Computed values

Ca2SrMgSi2 (P21/c), 2 + 2 superlattice by GGA-PBE => average distance d_avg from Mg to the 4 nearest atoms 2.826 Å, average distance d_avg from Sr to the 4 nearest atoms 3.169 Å
magnesium zinc selenide (MgZnSe2) (Pca21), (2+2) SL by GGA-PBEsol => average distance d_avg from Mg to the 4 nearest atoms 2.567 Å